DFT results

Task: estimate the derived from VASP (BEEF-vdW) and from the RPA on formation and cohesion (on r²SCAN's orbitals) result for Al1 Cu1 Te4 Zn2 (I-42m, No. 121).
Answer: disagreement between the RPA's formation energy and the functional's 0.15 eV per atom

Task: estimate the derived from our DFT code (r²SCAN) and from the RPA on formation and cohesion (on r²SCAN's orbitals) result for theta-TaN (P-6m2).
Answer: disagreement between the RPA's formation energy and the functional's 0.08 eV per atom